Q: What does r2SCAN-D4//ωB97X-D3(BJ) give for the reaction AlH₂F(g) + e⁻ → AlHF⁺(g) + H⁻(g) + e⁻ (remark: not checked against measurements)?
A: The thermochemical threshold at 0 K is 10.63 eV.

Q: What does DFT-LDA give for wurtzite GaN with Y on 33.3% of the cation sites ((0001) film at -1% biaxial strain, one quasi-random Ga32Y16N48 cell, single domain) (remark: not checked against measurements)?
A: The piezoelectric coefficient e33 is 1.71 C/m2, the piezoelectric coefficient e31 is -0.77 C/m2, the piezoelectric coefficient e15 is -0.48 C/m2 and the effective piezoelectric stress coefficient e31,f of a clamped film is -1.73 C/m2.

Task: estimate the r2SCAN+rVV10 on rev-vdW-DF2 geometries result for an ordered monolayer of the thiol C12H10S (R-SH → RS* + H*, R = biphenyl-4-yl, H* on a surface anion) on clean (0001) facet of α-phase Al₂O₃ (2.56 molecules/nm², 1 per cell) (remark: this kind of calculation missed its lab check; such changes were mostly too negative).
Answer: vacuum level shift ΔE_vac on coating, excluding band bending -0.53 eV

Task: estimate the ωB97M-V//ωB97X-D3(BJ) result for the gas-phase ion-pair formation e⁻ + ZnMe(iPr) → ZnMe⁻ + iPr⁺ + e⁻ (remark: not checked against measurements).
Answer: thermochemical threshold at 0 K 9.08 eV

Task: estimate the RPBE ΔSCF on r2SCAN+rVV10 geometries result for a C atom (bonded to 2 H and 2 C, and to Mo of the surface) of intact adsorbed butanal on clean (110) surface of molybdenum (surface concentration Γ = 0.89 nm⁻²) (remark: not checked against measurements).
Answer: core-level C 1s binding-energy shift (relative to C bonded to 2 H and 2 C in gaseous butanal, 1.50 and 1.52 Å from its heavy neighbours, after adding the adsorbate-free surface's work function) -1.53 eV

Task: estimate the LAK on r2SCAN geometries result for an O atom (bonded to 1 In, 1 Ga and 1 Zn; 2.85 Å from the defect) at interstitial H (charge -1; as H on metal; nearest metals Zn at 1.6 Å, In at 2.1 Å, Zn at 2.1 Å, Ga at 3.0 Å and In at 3.2 Å) in amorphous InGaZnO4 of low density (4.75 g/cm³) (remark: such values missed their lab check; a learned potential made the glass; usually not the lowest form at this charge).
Answer: C_Q (e²qQ/h) of ¹⁷O 4.76 MHz

Q: What does scalar-relativistic LDA give for an isolated Be⁰–Ge⁰ atom pair (lowest-lying state found, central collision (b = 0), energy in the centre-of-mass frame) (remark: not checked against measurements)?
A: The distance of closest approach r_0 at E = 1 eV is 1.563 Å, the distance of closest approach r_0 at E = 3 eV is 1.461 Å, the distance of closest approach r_0 at E = 10 eV is 1.239 Å, the distance of closest approach r_0 at E = 30 eV is 0.962 Å, the distance of closest approach r_0 at E = 100 eV is 0.694 Å and the distance of closest approach r_0 at E = 300 eV is 0.4966 Å.

Q: What does harmonic transition-state theory on RPBE//rev-vdW-DF2 give for the surface reaction IrF₂(ads) + H(ads) → IrF(ads) + HF(ads) on Al/Ir-terminated IrAl(110) (remark: the surface itself rearranges; a lower path, on which other bonds change too, may exist; only an estimate, as no saddle converged; further bonds break past the saddle)?
A: The log10(k_f/s⁻¹) at 200 °C, per site at unit coverages is -3.2, the log10(k_f/s⁻¹) at 300 °C, per site at unit coverages is -0.4, the log10(k_f/s⁻¹) at 400 °C, per site at unit coverages is 1.5 and the log10 of the reverse rate constant in s⁻¹ at 300 °C, per site at unit coverages is 1.7.

Q: What does r2SCAN+rVV10 give for w-GaN:Gd with Gd at 16.7% of cation sites ((0001) thin film under +2% biaxial strain, one quasirandom Ga₄₀Gd₈N₄₈ supercell) (remark: not checked against measurements)?
A: The v_L along c at constant D is 6.65 km s⁻¹.

Q: What does r2SCAN+rVV10 give for the etch step (*O)3Si(CH3) + HF(g) + HF(g) → (*O)3SiF + CH4(g) + HF(g) (HF replacing CH3, with a second HF as the proton's relay) on amorphous SiO₂ functionalized with Si-CH₃ at 4.1 groups per nm² (at the Si atom initially coordinated to three O at 1.62, 1.64 and 1.67 Å and one C at 1.85 Å, breaking the 1.85 Å bond, 1.45 nm² supercell) (remark: this method missed its lab check on barriers; may include the release of crowding strain; one patch of a glass that a learned potential made; one site of one small amorphous model)?
A: The E(TS) − E(adsorbed reactants) is 2.23 eV, the saddle-point energy relative to the separated-reactant asymptote is 1.29 eV and the backward barrier from the surface-bound products is 3.43 eV.

Task: estimate the r2SCAN+rVV10 result for a shorted capacitor of tetragonal (P4mm) KNbO3 (001) between TiC(001) electrodes (16 cation planes thick, ending in NbO2 below and KO above, rock-salt TiC strained to fit the film, abrupt single-domain model, polarized toward the top interface, planes counted from the interface that the polarization points away from) (remark: not checked against measurements; the electrode is strained by up to 8.1%).
Answer: polar cation–anion off-centring along the film normal in cation layer 7 0.11 Å, polar cation–anion off-centring along the film normal in cation layer 8 0.07 Å, polar cation–anion off-centring along the film normal in cation layer 9 0.11 Å, polar cation–anion off-centring along the film normal in cation layer 10 0.07 Å, polar cation–anion off-centring along the film normal in cation layer 11 0.10 Å and polar cation–anion off-centring along the film normal in cation layer 12 0.05 Å

Q: What does r2SCAN-D4//ωB97X-D3(BJ) give for the gas-phase dissociation SiH2(NHMe2) → SiH(NHMe2) + H (remark: not checked against measurements)?
A: The bond dissociation energy D_0 is 3.19 eV.